DFT results

| Crystal | measured | Functional | ΔEf [eV per atom] |
|---|---|---|---|
| rh-diindium trioxide | formation enthalpy = -925.92 kJ/mol (α, 298 K) | DFT-r2SCAN | -1.8 |